Calculated properties

Q: What does DFT-r2SCAN give for double perovskite barium indium tantalate?
A: The first-order pressure coefficient of the electronic gap is 23.3 meV/GPa, the theoretical volume deformation potential of the band gap a_V is -3.72 eV and the bulk modulus is 160 GPa.